First-principles data

compound  space group  case  functional  remark  result  expt.
Ti12ZnGa3  P4/mmm  In_Ga defect (site 2 of 2), sublattice concentration 1/6  r²SCAN  -  average DOS within approximately ±0.4 eV of the Fermi level 1.088 states/eV per atom  -
MoMn2B4  Immm  -  BEEF-vdW  -  average DOS within approximately ±0.4 eV of the Fermi level 0.396 states/eV per atom; degree of spin polarisation around E_F -25.45 %; maximum atom-resolved spin moment 1.899 μ_B  -
A15 triniobium aluminide  Pm-3n  Cd_Al defect, dopant: Cd, 12.5%  HSE  -  average DOS within approximately ±0.4 eV of the Fermi level 0.941 states/eV per atom  -
La2AgCu3Al4  P-4m2  Au substituting for Ag, 1 in 4  OFR2  -  average DOS within approximately ±0.4 eV of the Fermi level 0.626 states/eV per atom  -
ScZnGaAl  Pmmm  Ti_Sc defect, sublattice concentration 1/8  r²SCAN  -  average DOS within approximately ±0.4 eV of the Fermi level 0.293 states/eV per atom  -
PdTi2Ge2  P4/mbm  -  MGGAC  -  average DOS within approximately ±0.4 eV of the Fermi level 0.624 states/eV per atom  -
MnFeGe  P-62m  v_Ge^0 defect (next to 6 Fe and 3 Mn), 27-site supercell  AM05  -  average DOS within approximately ±0.4 eV of the Fermi level 0.898 states/eV per atom; degree of spin polarisation around E_F -17.33 %; net magnetic moment of the simulation cell (spin only) 42.92 μ_B; maximum atom-resolved spin moment 2.873 μ_B  -
Ta4W3Mo4  C2/m  -  SG4  -  average DOS within approximately ±0.4 eV of the Fermi level 0.550 states/eV per atom  -
Ti2In  I4/mmm  Mn_Ti defect, sublattice concentration 1/18  r²SCAN  -  average DOS within approximately ±0.4 eV of the Fermi level 0.831 states/eV per atom  -
TaW2SnS8  P3m1  Ta_W^0 defect (site 2 of 2), 36-site supercell  optB88-vdW  -  average DOS within approximately ±0.4 eV of the Fermi level 0.299 states/eV per atom  -
MnSn2  I4/mcm  -  GGA-PBEsol  -  average DOS within approximately ±0.4 eV of the Fermi level 0.604 states/eV per atom; degree of spin polarisation around E_F -28.38 %; maximum atom-resolved spin moment 2.267 μ_B  ordered moment = 2.33 μB (for Mn)
Hf2GaN  P63/mmc  neutral O interstitial, 32-atom cell  r²SCAN  -  average DOS within approximately ±0.4 eV of the Fermi level 0.285 states/eV per atom  -
Ba2Sn2S3O3  Fmmm  -  AM05  doubtful  average DOS within approximately ±0.4 eV of the Fermi level 0.336 states/eV per atom  -
Sc3Ir3Ge2Si  P31m  neutral Ir vacancy, 27-atom cell  HSE  -  average DOS within approximately ±0.4 eV of the Fermi level 0.302 states/eV per atom  -
Ni2Si3  P6_3/mmc  v_Ni^0 defect, 40-site supercell  DFT-LDA  -  average DOS within approximately ±0.4 eV of the Fermi level 0.287 states/eV per atom  -
PbSi8C  Cm  -  r²SCAN  -  average DOS within approximately ±0.4 eV of the Fermi level 0.171 states/eV per atom  -
La4GeAs2  I-42d  P_As defect, sublattice concentration 1/8  HSE  -  average DOS within approximately ±0.4 eV of the Fermi level 0.719 states/eV per atom  -
RbWCl6  R-3m  Mn_W defect, sublattice concentration 1/4  GGA-PBEsol  doubtful: the cells may be in different spin or electronic states, so their differences needn't come from the stated change  average DOS within approximately ±0.4 eV of the Fermi level 0.473 states/eV per atom  -
L12 Pt3Sn  Pm-3m  Cu_Sn defect, dopant: Cu, 25%  WC  -  average DOS within approximately ±0.4 eV of the Fermi level 0.693 states/eV per atom  -
LaRhSi  P2_13  Sn_Si defect, sublattice concentration 1/8  GGA-PBEsol  -  average DOS within approximately ±0.4 eV of the Fermi level 0.482 states/eV per atom  -
HfFe5B2  Immm  -  optPBE-vdW  -  average DOS within approximately ±0.4 eV of the Fermi level 0.688 states/eV per atom; degree of spin polarisation around E_F -20.98 %; maximum atom-resolved spin moment 1.986 μ_B  -
alpha-iron disilicide  -  Cr_Fe defect, sublattice concentration 1/8  optB86b-vdW  -  average DOS within approximately ±0.4 eV of the Fermi level 0.344 states/eV per atom  -
Ti3VO8  Immm  -  GGA-PBEsol  -  average DOS within approximately ±0.4 eV of the Fermi level 0.308 states/eV per atom; degree of spin polarisation around E_F 79.08 %; maximum atom-resolved spin moment 0.831 μ_B; ΔH_mix relative to VO2 (Pnnm) and TiO2 (Pnnm) 24.71 meV per atom  -
Pd3As  P1  P_As defect, sublattice concentration 1/8  r2SCAN-L  -  average DOS within approximately ±0.4 eV of the Fermi level 0.443 states/eV per atom  -